First-principles data

alpha-Al2O3 (space group R-3c), V_O-N_O complex, C1-symmetric defect with net charge 0 by PBEsol at r2SCAN's lattice → average N–Al bond length over 4 bonds to the defect N 1.865 Å